Calculated properties

Calculations on orthorhombic rubidium lanthanum uranium sulfide (RbLaUS4) [Imma, orthorhombic] with r2SCAN+rVV10 yield an electron effective mass for density of states calculations of 4.8 m0, a CB effective density of states at 300 K of 2.7e+20 per cm³, an energy distance to the next-lowest conduction band with the same spin orientation of 0.00 eV, a hole mass of 4.0 m0, a hole DOS mass m_dh of 5.3 m0 and an effective density of states for holes at T = 300 K of 3.1e+20 per cm³.